Crystal & Symmetry & Functional & Average net Bader charge per Sr atom [e] & Average net Bader charge per Tb atom [e] & Average net Bader charge per Au atom [e] & Average net Bader charge per Te atom [e] \\
\hline
SrTbAuTe3 & No. 63 & r²SCAN+rVV10 & 1.49 & 1.77 & -0.46 & -0.94 \\